DFT results

AgMgPd4 in Cmmm, No. 65 by r²SCAN → nearest neighbours (Mg–Pd) 2.78 Å, nearest neighbours (Pd–Ag) 2.78 Å, nearest neighbours (Pd–Pd) 2.78 Å
ZrGeTe3Se in Cmc21 by r2SCAN+rVV10 → nearest neighbours (Te–Se) 2.55 Å, nearest neighbours (Ge–Te) 2.66 Å, nearest neighbours (Zr–Se) 2.79 Å
F7RuTm in P2_1/m, No. 11 by r²SCAN → nearest neighbours (Ru–F) 1.86 Å, nearest neighbours (Tm–F) 2.11 Å
HfRhZn in Cmcm, No. 63 by r²SCAN → nearest neighbours (Zn–Zn) 2.58 Å, nearest neighbours (Rh–Zn) 2.63 Å, nearest neighbours (Hf–Rh) 2.72 Å
B4NdRh4 in P4_2/nmc, No. 137 by r²SCAN → nearest neighbours (B–B) 1.81 Å, nearest neighbours (Rh–B) 2.21 Å, nearest neighbours (Nd–Rh) 2.99 Å
Br6KLi2Np in R3, No. 146 by r2SCAN+U → nearest neighbours (Li–Br) 2.67 Å, nearest neighbours (Np–Br) 2.92 Å, nearest neighbours (K–Br) 3.18 Å
As2Ni2SrY in P-3m1, No. 164 by r²SCAN → nearest neighbours (Ni–As) 2.34 Å, nearest neighbours (Y–Ni) 3.00 Å, nearest neighbours (Sr–As) 3.23 Å
C3In3Sc4Ta2 in C2/c, No. 15 by r²SCAN → nearest neighbours (Ta–C) 2.13 Å, nearest neighbours (Sc–C) 2.30 Å, nearest neighbours (In–In) 3.05 Å
C8H12CaN2O8 in P2_1/c, No. 14 by r2SCAN+rVV10 → nearest neighbours (O–H) 0.98 Å, nearest neighbours (C–H) 1.09 Å, nearest neighbours (C–O) 1.24 Å, nearest neighbours (C–N) 1.33 Å, nearest neighbours (Ca–O) 2.32 Å
AsCu4 in I4/m, No. 87 by r²SCAN → nearest neighbours (Cu–Cu) 2.55 Å, nearest neighbours (Cu–As) 2.57 Å
CuMg3Y4 in P4/mmm, No. 123 by r²SCAN → nearest neighbours (Y–Cu) 3.05 Å, nearest neighbours (Y–Mg) 3.27 Å
CrGaPt6 in P4/mmm, No. 123 by r²SCAN → nearest neighbours (Cr–Pt) 2.76 Å, nearest neighbours (Pt–Ga) 2.76 Å, nearest neighbours (Pt–Pt) 2.76 Å
CHf2 in Pnma, No. 62 by r²SCAN → nearest neighbours (Hf–C) 2.26 Å
BaIn2NiPt in P4/nmm, No. 129 by r²SCAN → nearest neighbours (Ni–In) 2.59 Å, nearest neighbours (Pt–In) 2.76 Å, nearest neighbours (Ba–Ni) 3.44 Å
ordered Ta0.875Nb0.125 in I4/mmm, No. 139 by r²SCAN → nearest neighbours (Ta–Ta) 2.85 Å, nearest neighbours (Ta–Nb) 2.86 Å
NiPd3Sn4Sr2 in P-4m2, No. 115 by r²SCAN → nearest neighbours (Ni–Sn) 2.61 Å, nearest neighbours (Pd–Sn) 2.61 Å, nearest neighbours (Sr–Ni) 3.49 Å